Calculated properties

With PBEsol + non-self-consistent spin-orbit coupling on rescaled r²SCAN geometries, we obtain for a freestanding NW (wire axis ∥ [100], D = 0.59 nm) of IrAl (Pm-3m, No. 221) (longitudinal transport at 300 K, one 6-atom Al3Ir3 unit per period) (remark: not checked against measurements; functionals differ widely on its moments; its moments gain little, and may vanish with more k-points) a ballistic conductance of 4.15 G₀, a ballistic conductance per unit area of 1.20 ×10¹⁵ S/m², an area-normalized ballistic conductance relative to bulk of 3.68 and a σ/σ_bulk in the constant relaxation time approximation with τ = τ_bulk of 2.08.
With r²SCAN, we obtain for a free-standing 0.8 nm diameter [100] nanowire of Al3Sc (Pm-3m) (12 atoms per repeat, as Al9Sc3, 300 K, current along the wire) (remark: not checked against measurements; another spin state competes) a ballistic conductance of 4.22 G₀, a ballistic conductance per unit area of 0.653 ×10¹⁵ S/m², an area-normalized ballistic conductance relative to bulk of 1.12 and a σ/σ_bulk in the constant relaxation time approximation with τ = τ_bulk of 0.422.
With PBEsol on rescaled r²SCAN geometries, we obtain for a freestanding NW (wire axis ∥ [110], D = 1.2 nm) of RuAl (Pm-3m, No. 221) (longitudinal transport at 300 K, one 36-atom Al18Ru18 unit per period) (remark: not checked against measurements; functionals differ widely on its moments) a ballistic conductance at -0.2 eV relative to the Fermi level of 7.66 G₀, a ballistic conductance at -0.1 eV relative to the Fermi level of 6.53 G₀, a ballistic conductance at +0.1 eV relative to the Fermi level of 6.10 G₀ and a ballistic conductance at +0.2 eV relative to the Fermi level of 4.94 G₀.
With RPBE on rescaled r²SCAN geometries, we obtain for a freestanding NW (wire axis ∥ [110], D = 0.44 nm) of Rh (Fm-3m, No. 225) (3 atoms per unit cell, T = 300 K, transport along the wire axis) (remark: not checked against measurements; the relaxation wasn't fully converged) a ballistic conductance at -0.2 eV relative to the Fermi level of 4.22 G₀, a ballistic conductance at -0.1 eV relative to the Fermi level of 4.36 G₀, a ballistic conductance at +0.1 eV relative to the Fermi level of 4.88 G₀ and a ballistic conductance at +0.2 eV relative to the Fermi level of 4.82 G₀.
With r²SCAN, we obtain for a free-standing 0.96 nm diameter [2-1-10] nanowire of Os (P63/mmc) (14 atoms per repeat, 300 K, current along the wire) (remark: not checked against measurements; magnetic here, unlike the bulk, perhaps spuriously; functionals differ widely on its moments; another spin state competes) a ballistic conductance of 14.8 G₀, a ballistic conductance per unit area of 1.59 ×10¹⁵ S/m², an area-normalized ballistic conductance relative to bulk of 1.36, a σ/σ_bulk in the constant relaxation time approximation with τ = τ_bulk of 0.838 and a percentage of ballistic conductance carried by majority-spin electrons of 51 %.
With PBEsol + non-self-consistent spin-orbit coupling on rescaled r²SCAN geometries, we obtain for a free-standing 1 nm diameter [100] nanowire of Ir (Fm-3m) (21 atoms per repeat, 300 K, current along the wire) (remark: not checked against measurements) a ballistic conductance of 7.90 G₀, a ballistic conductance per unit area of 0.794 ×10¹⁵ S/m², an area-normalized ballistic conductance relative to bulk of 0.407 and a σ/σ_bulk in the constant relaxation time approximation with τ = τ_bulk of 0.157.
Calculations on a free-standing 1.21 nm diameter [110] nanowire of TiN (Fm-3m) (36 atoms per repeat, as Ti18N18, 300 K, current along the wire) with PBEsol on rescaled r²SCAN geometries (remark: not checked against measurements) yield a ballistic conductance at -0.2 eV relative to the Fermi level of 5.88 G₀, a ballistic conductance at -0.1 eV relative to the Fermi level of 4.52 G₀, a ballistic conductance at +0.1 eV relative to the Fermi level of 6.42 G₀ and a ballistic conductance at +0.2 eV relative to the Fermi level of 6.43 G₀.
Calculations on a freestanding NW (wire axis ∥ [10-10], D = 0.45 nm) of NbSi2 (P6222, No. 180) (longitudinal transport at 300 K, one 9-atom Nb3Si6 unit per period) with r²SCAN (remark: not checked against measurements; partly reconstructed from the ideal cut) yield a ballistic conductance at -0.2 eV relative to the Fermi level of 2.45 G₀, a ballistic conductance at -0.1 eV relative to the Fermi level of 2.09 G₀, a ballistic conductance at +0.1 eV relative to the Fermi level of 1.22 G₀ and a ballistic conductance at +0.2 eV relative to the Fermi level of 1.70 G₀.
Calculations on a freestanding NW (wire axis ∥ [100], D = 1.46 nm) of RhAl (Pm-3m, No. 221) (longitudinal transport at 300 K, one 38-atom Al19Rh19 unit per period) with RPBE on rescaled r²SCAN geometries (remark: not checked against measurements) yield a ballistic conductance at -0.2 eV relative to the Fermi level of 14.0 G₀, a ballistic conductance at -0.1 eV relative to the Fermi level of 11.5 G₀, a ballistic conductance at +0.1 eV relative to the Fermi level of 10.9 G₀ and a ballistic conductance at +0.2 eV relative to the Fermi level of 10.6 G₀.
With PBEsol on rescaled r²SCAN geometries, we obtain for a freestanding NW (wire axis ∥ [110], D = 1.04 nm) of Mo (Im-3m, No. 229) (24 atoms per unit cell, T = 300 K, transport along the wire axis) (remark: not checked against measurements) a ballistic conductance of 7.81 G₀, a ballistic conductance per unit area of 0.729 ×10¹⁵ S/m², an area-normalized ballistic conductance relative to bulk of 0.590, a σ/σ_bulk in the constant relaxation time approximation with τ = τ_bulk of 0.244 and a percentage of ballistic conductance carried by majority-spin electrons of 49 %.
Calculations on a freestanding NW (wire axis ∥ [110], D = 1.72 nm) of Pt (Fm-3m, No. 225) (43 atoms per unit cell, T = 300 K, transport along the wire axis) with PBEsol + non-self-consistent spin-orbit coupling (remark: not checked against measurements; the k-mesh may miscount a channel) yield a ballistic conductance of 36.9 G₀, a ballistic conductance per unit area of 1.23 ×10¹⁵ S/m², an area-normalized ballistic conductance relative to bulk of 0.695 and a σ/σ_bulk in the constant relaxation time approximation with τ = τ_bulk of 0.438.
With PBEsol on rescaled r²SCAN geometries, we obtain for a freestanding NW (wire axis ∥ [001], D = 0.47 nm) of RhSi (Pnma, No. 62) (longitudinal transport at 300 K, one 8-atom Rh4Si4 unit per period) (remark: not checked against measurements; partly reconstructed from the ideal cut) a ballistic conductance at -0.2 eV relative to the Fermi level of 1.83 G₀, a ballistic conductance at -0.1 eV relative to the Fermi level of 0.554 G₀, a ballistic conductance at +0.1 eV relative to the Fermi level of 0.587 G₀ and a ballistic conductance at +0.2 eV relative to the Fermi level of 1.76 G₀.
Calculations on a free-standing 0.61 nm diameter [110] nanowire of Co (Fm-3m) (7 atoms per repeat, 300 K, current along the wire) with PBEsol (remark: not checked against measurements; a lower magnetic state may have been missed) yield a ballistic conductance of 7.84 G₀, a ballistic conductance per unit area of 2.05 ×10¹⁵ S/m², an area-normalized ballistic conductance relative to bulk of 1.23, a σ/σ_bulk in the constant relaxation time approximation with τ = τ_bulk of 1.10 and a percentage of ballistic conductance carried by majority-spin electrons of 37 %.
Calculations on a freestanding NW (wire axis ∥ [100], D = 0.74 nm) of PtSi (Pnma, No. 62) (longitudinal transport at 300 K, one 16-atom Pt8Si8 unit per period) with RPBE on rescaled r²SCAN geometries (remark: not checked against measurements; partly reconstructed from the ideal cut; gapped, so only thermal carriers conduct and the value is very unsure) yield a ballistic conductance of 0.625 G₀, a ballistic conductance per unit area of 0.110 ×10¹⁵ S/m², an area-normalized ballistic conductance relative to bulk of 0.254 and a σ/σ_bulk in the constant relaxation time approximation with τ = τ_bulk of 0.0544.
With RPBE on rescaled r²SCAN geometries, we obtain for a freestanding NW (wire axis ∥ [100], D = 0.55 nm) of Mo3Si (Pm-3n, No. 223) (longitudinal transport at 300 K, one 8-atom Mo6Si2 unit per period) (remark: not checked against measurements) a ballistic conductance of 2.06 G₀, a ballistic conductance per unit area of 0.659 ×10¹⁵ S/m², an area-normalized ballistic conductance relative to bulk of 0.820, a σ/σ_bulk in the constant relaxation time approximation with τ = τ_bulk of 0.749 and a percentage of ballistic conductance carried by majority-spin electrons of 48 %.
With RPBE on rescaled r²SCAN geometries, we obtain for a freestanding NW (wire axis ∥ [100], D = 0.46 nm) of NiAl (Pm-3m, No. 221) (longitudinal transport at 300 K, one 4-atom Al2Ni2 unit per period) (remark: not checked against measurements; the relaxation wasn't fully converged; its moments gain little, and may vanish with more k-points) a ballistic conductance of 3.97 G₀, a ballistic conductance per unit area of 1.81 ×10¹⁵ S/m², an area-normalized ballistic conductance relative to bulk of 1.87, a σ/σ_bulk in the constant relaxation time approximation with τ = τ_bulk of 1.34 and a percentage of ballistic conductance carried by majority-spin electrons of 60 %.
Calculations on a freestanding NW (wire axis ∥ [110], D = 2.66 nm) of Al (Fm-3m, No. 225) (99 atoms per unit cell, T = 300 K, transport along the wire axis) with PBEsol on rescaled r²SCAN geometries (remark: not checked against measurements; the k-mesh may miscount a channel) yield a ballistic conductance of 69.1 G₀, a ballistic conductance per unit area of 0.948 ×10¹⁵ S/m², an area-normalized ballistic conductance relative to bulk of 0.651 and a σ/σ_bulk in the constant relaxation time approximation with τ = τ_bulk of 0.454.
With PBEsol, we obtain for a freestanding NW (wire axis ∥ [111], D = 1.06 nm) of CoAl (Pm-3m, No. 221) (longitudinal transport at 300 K, one 38-atom Al19Co19 unit per period) (remark: not checked against measurements) a ballistic conductance at -0.2 eV relative to the Fermi level of 7.56 G₀, a ballistic conductance at -0.1 eV relative to the Fermi level of 7.71 G₀, a ballistic conductance at +0.1 eV relative to the Fermi level of 6.03 G₀ and a ballistic conductance at +0.2 eV relative to the Fermi level of 6.09 G₀.
With RPBE on rescaled r²SCAN geometries, we obtain for a freestanding NW (wire axis ∥ [111], D = 0.56 nm) of Ag (Fm-3m, No. 225) (10 atoms per unit cell, T = 300 K, transport along the wire axis) (remark: not checked against measurements; partly reconstructed from the ideal cut) a ballistic conductance of 3.00 G₀, a ballistic conductance per unit area of 0.909 ×10¹⁵ S/m², an area-normalized ballistic conductance relative to bulk of 1.10 and a σ/σ_bulk in the constant relaxation time approximation with τ = τ_bulk of 0.968.
Calculations on a free-standing 0.48 nm diameter [110] nanowire of WSi2 (I4/mmm) (6 atoms per repeat, as W2Si4, 300 K, current along the wire) with RPBE on rescaled r²SCAN geometries (remark: not checked against measurements; partly reconstructed from the ideal cut; run without spin, though it may be magnetic) yield a ballistic conductance at -0.2 eV relative to the Fermi level of 2.67 G₀, a ballistic conductance at -0.1 eV relative to the Fermi level of 2.09 G₀, a ballistic conductance at +0.1 eV relative to the Fermi level of 1.22 G₀ and a ballistic conductance at +0.2 eV relative to the Fermi level of 2.90 G₀.
Calculations on a freestanding NW (wire axis ∥ [100], D = 1.01 nm) of W (Im-3m, No. 229) (16 atoms per unit cell, T = 300 K, transport along the wire axis) with r²SCAN (remark: not checked against measurements) yield a ballistic conductance of 13.6 G₀, a ballistic conductance per unit area of 1.31 ×10¹⁵ S/m², an area-normalized ballistic conductance relative to bulk of 1.50 and a σ/σ_bulk in the constant relaxation time approximation with τ = τ_bulk of 1.00.
With PBEsol on rescaled r²SCAN geometries, we obtain for a freestanding NW (wire axis ∥ [111], D = 0.99 nm) of Nb (Im-3m, No. 229) (12 atoms per unit cell, T = 300 K, transport along the wire axis) (remark: not checked against measurements; the relaxation wasn't fully converged; functionals differ widely on its moments) a ballistic conductance of 13.2 G₀, a ballistic conductance per unit area of 1.37 ×10¹⁵ S/m², an area-normalized ballistic conductance relative to bulk of 0.712 and a σ/σ_bulk in the constant relaxation time approximation with τ = τ_bulk of 0.422.
With r²SCAN, we obtain for a freestanding NW (wire axis ∥ [10-10], D = 0.81 nm) of MoP (P-6m2, No. 187) (longitudinal transport at 300 K, one 20-atom Mo10P10 unit per period) (remark: not checked against measurements; partly reconstructed from the ideal cut; another spin state competes) a ballistic conductance at -0.2 eV relative to the Fermi level of 1.80 G₀, a ballistic conductance at -0.1 eV relative to the Fermi level of 1.69 G₀, a ballistic conductance at +0.1 eV relative to the Fermi level of 0.905 G₀ and a ballistic conductance at +0.2 eV relative to the Fermi level of 1.25 G₀.
With RPBE on rescaled r²SCAN geometries, we obtain for a free-standing 0.41 nm diameter [110] nanowire of TaP (I41md) (4 atoms per repeat, as Ta2P2, 300 K, current along the wire) (remark: not checked against measurements) a ballistic conductance at -0.2 eV relative to the Fermi level of 1.29 G₀, a ballistic conductance at -0.1 eV relative to the Fermi level of 1.90 G₀, a ballistic conductance at +0.1 eV relative to the Fermi level of 2.00 G₀ and a ballistic conductance at +0.2 eV relative to the Fermi level of 2.00 G₀.
Calculations on a freestanding NW (wire axis ∥ [111], D = 0.44 nm) of ZrN (Fm-3m, No. 225) (longitudinal transport at 300 K, one 10-atom Zr5N5 unit per period) with PBEsol on rescaled r²SCAN geometries (remark: not checked against measurements) yield a ballistic conductance at -0.2 eV relative to the Fermi level of 0.251 G₀, a ballistic conductance at -0.1 eV relative to the Fermi level of 0.154 G₀, a ballistic conductance at +0.1 eV relative to the Fermi level of 0.117 G₀ and a ballistic conductance at +0.2 eV relative to the Fermi level of 0.397 G₀.
With PBEsol on rescaled r²SCAN geometries, we obtain for a freestanding NW (wire axis ∥ [0001], D = 0.44 nm) of TaN (P-6m2, No. 187) (longitudinal transport at 300 K, one 4-atom Ta2N2 unit per period) (remark: not checked against measurements) a ballistic conductance of 2.01 G₀, a ballistic conductance per unit area of 1.05 ×10¹⁵ S/m², an area-normalized ballistic conductance relative to bulk of 32.9, a σ/σ_bulk in the constant relaxation time approximation with τ = τ_bulk of 36.8 and a percentage of ballistic conductance carried by majority-spin electrons of 75 %.
With r²SCAN, we obtain for a freestanding NW (wire axis ∥ [100], D = 1.06 nm) of MoSi2 (I4/mmm, No. 139) (longitudinal transport at 300 K, one 21-atom Mo7Si14 unit per period) (remark: not checked against measurements; magnetic here, unlike the bulk, perhaps spuriously; functionals differ widely on its moments; its moments gain little, and may vanish with more k-points) a ballistic conductance at -0.2 eV relative to the Fermi level of 6.13 G₀, a ballistic conductance at -0.1 eV relative to the Fermi level of 5.68 G₀, a ballistic conductance at +0.1 eV relative to the Fermi level of 5.98 G₀ and a ballistic conductance at +0.2 eV relative to the Fermi level of 6.17 G₀.
Calculations on a freestanding NW (wire axis ∥ [111], D = 1.18 nm) of PtAl (P213, No. 198) (longitudinal transport at 300 K, one 64-atom Al32Pt32 unit per period) with r²SCAN (remark: not checked against measurements; the k-mesh may miscount a channel) yield a ballistic conductance at -0.2 eV relative to the Fermi level of 2.91 G₀, a ballistic conductance at -0.1 eV relative to the Fermi level of 2.97 G₀, a ballistic conductance at +0.1 eV relative to the Fermi level of 2.51 G₀ and a ballistic conductance at +0.2 eV relative to the Fermi level of 2.50 G₀.
Calculations on a freestanding NW (wire axis ∥ [001], D = 0.42 nm) of IrSi (Pnma, No. 62) (longitudinal transport at 300 K, one 6-atom Ir3Si3 unit per period) with PBEsol on rescaled r²SCAN geometries (remark: not checked against measurements; partly reconstructed from the ideal cut; gapped, so only thermal carriers conduct and the value is very unsure) yield a ballistic conductance of 0.0540 G₀, a ballistic conductance per unit area of 0.0311 ×10¹⁵ S/m², an area-normalized ballistic conductance relative to bulk of 0.0943 and a σ/σ_bulk in the constant relaxation time approximation with τ = τ_bulk of 0.0312.
Calculations on a freestanding NW (wire axis ∥ [001], D = 0.82 nm) of TiSi (Pnma, No. 62) (longitudinal transport at 300 K, one 18-atom Ti9Si9 unit per period) with RPBE on rescaled r²SCAN geometries (remark: not checked against measurements; very sensitive to the Fermi level) yield a ballistic conductance at -0.2 eV relative to the Fermi level of 2.10 G₀, a ballistic conductance at -0.1 eV relative to the Fermi level of 2.93 G₀, a ballistic conductance at +0.1 eV relative to the Fermi level of 2.34 G₀ and a ballistic conductance at +0.2 eV relative to the Fermi level of 3.71 G₀.
Calculations on a freestanding NW (wire axis ∥ [001], D = 0.48 nm) of Mo2N (I41/amd, No. 141) (longitudinal transport at 300 K, one 12-atom Mo8N4 unit per period) with PBEsol on rescaled r²SCAN geometries (remark: not checked against measurements) yield a ballistic conductance at -0.2 eV relative to the Fermi level of 2.29 G₀, a ballistic conductance at -0.1 eV relative to the Fermi level of 2.98 G₀, a ballistic conductance at +0.1 eV relative to the Fermi level of 3.05 G₀ and a ballistic conductance at +0.2 eV relative to the Fermi level of 3.89 G₀.
Calculations on a freestanding NW (wire axis ∥ [100], D = 0.55 nm) of TiSi2 (Cmcm, No. 63) (longitudinal transport at 300 K, one 6-atom Ti2Si4 unit per period) with RPBE on rescaled r²SCAN geometries (remark: not checked against measurements; very sensitive to the Fermi level) yield a ballistic conductance at -0.2 eV relative to the Fermi level of 3.68 G₀, a ballistic conductance at -0.1 eV relative to the Fermi level of 3.23 G₀, a ballistic conductance at +0.1 eV relative to the Fermi level of 2.19 G₀ and a ballistic conductance at +0.2 eV relative to the Fermi level of 2.88 G₀.